* MnFe$_3$Co (space group Cmmm), (010) slab, 9.9 Å film: DFT-PBEsol magnetic moment 1.88 μB/atom
* Ge5Te6 (space group C2/m): PET-OMAD-S (machine-learned potential) formation energy -0.07 eV/atom
* Zr$_2$Ir$_6$B (space group Fm$\bar{3}$m), (111) slab, 13.9 Å film: HSEsol (remark: doubtful: it includes the strain energy of another functional's geometry) surface energy 2.90 J/m2
* MnPd$_4$ (space group I4/m): PBEsol+DMFT (remark: not the ground state) largest lasting moment of a d shell in the paramagnet 4.100 μB, largest instantaneous moment of a d shell 4.176 μB
* InSnBr$_3$ (space group R$\bar{3}$), (10$\bar{1}$0) slab, 4.5 Å film: optPBE-vdW computed band gap 2.85 eV
* LaCu$_2$Sb$_2$Se$_2$O$_4$ (space group Fmmm), $\mathrm{Ag_{Cu}}$, 1 in 6: DFT-r2SCAN (remark: doubtful: it includes the strain energy of another functional's geometry) substitution energy 0.04 eV
* V$_5$Ge (space group Cmmm), (100) slab, 6.2 Å film: DFT-PBEsol surface energy 2.62 J/m2
* β-YPS, $\mathrm{Sc_{Y}}$, 1 in 6: PET-OMat-S (machine-learned potential) substitution energy 0.48 eV
* CaRuB (space group P4/nmm): PET-MAD-S 1.6 (machine-learned potential) bulk modulus 48 GPa
* Sr$_3$Pd$_2$As$_3$ (space group Cmcm): DFT-r2SCAN formation energy -1.12 eV/atom
* NbOBrI$_2$ (space group C2), neutral $\mathrm{Vac_{O}}$, 30-atom cell: r2SCAN+D3(BJ) net spin moment of the cell 2 μB
* Mo2Br7Cl (space group Cm): DFT-HSE06 magnetic moment 0.20 μB/atom
* Sc4IrCu2In (space group C2/m): HISS+SOC computed band gap 0.00 eV
* SnO$_2$ (tin(IV) oxide) (space group Fd$\bar{3}$m), (001) slab, 6.7 Å film: DFT (LDA) electron affinity 5.56 eV [measured: SnO2 (P42/mnm): electron affinity 4.8 eV]
* Ca2Pd6Sn (space group P-3m1), (0001) surface, 6.0 Å film: DFT-r2SCAN mean distance to the nearest neighbour 2.675 Å, distance between the film's outermost nuclei 3.819 Å, shortest distance between two atoms 2.570 Å
* hexagonal digallium trisulfide (space group P6$_1$), $\mathrm{Cu_{Ga}}$ (site 1 of 2), 1 in 12: TASK computed widest gap near the Fermi level 1.549 eV, computed gap between filled and empty levels 1.549 eV [measured: undoped Ga2S3 (Cc): band gap 2.8 eV]
* MgSc$_4$C$_2$S (space group P$\bar{6}$m2): HSE12 density of states within about 0.4 eV of the Fermi level 0.314 states/eV per atom
* ZnIn$_8$, (100)-oriented slab, about 10 Å thick ({110} on the underlying cubic axes), with Al for the outermost In: DFT-PBEsol mean distance to the nearest neighbour 2.975 Å, height between the outermost atoms 7.811 Å, distance from a replaced site to the nearest atom of the rest of the film 2.850 Å
* Y2ZrZn3 (space group P-3m1), neutral Zr-on-Y antisite, 36-atom cell, from the pure elements: MACE-MPA-0 (machine-learned potential) formation energy 0.24 eV
* InBiO$_2$ (space group P6$_3$/mmc): HISS density of states within about 0.2 eV of the Fermi level 0.113 states/eV per atom
* Ca2Ru3O8 (space group P1), Sb substituting for Ru (site 2 of 3), 1 in 6: DFT-r2SCAN (remark: doubtful) substitution energy -1.74 eV
* Ta2GaC MAX phase (space group P63/mmc), Bi substituting for Ta, 1 in 16: MS-PBEl (remark: doubtful: it includes the strain energy of another functional's geometry) substitution energy 5.19 eV
* B$_3$P$_2$As (space group P3m1), (11$\bar{2}$0) slab, 4.9 Å film: DFT-r2SCAN mean distance to the nearest neighbour 1.942 Å, distance between the film's outermost nuclei 3.835 Å, shortest distance between two atoms 1.908 Å
* Pt$_4$NiCu$_4$ (space group I4/mmm): DFT-HSE06 density of states within about 0.2 eV of the Fermi level 0.410 states/eV per atom